Calculated properties

formula & symmetry & case & theory & result \\
\hline
intermetallic HfMn₂Be₃ & P6/mmm & - & DFT (r2SCAN) & heat of formation -0.09 eV/atom \\
Mg3Si4(BF4)6F16 & P-3 & - & G0W0 with the Bethe-Salpeter equation (from r2SCAN) & computed optical band gap (G0W0-BSE) 11.36 eV; lowest G₀W₀-BSE excitation energy at Q = 0 11.39 eV; computed exciton binding energy included in the optical gap 2.58 eV \\
Au₃SbSe₄ & C2/c & spin polarisation off & r2SCAN+rVV10 & density ρ 8.76 g/cm^3; cohesive energy per atom 3.25 eV/atom \\
aluminum tungsten oxide (AlWO₄) & C2/m & - & r2SCAN+U & heat of formation -2.67 eV/atom \\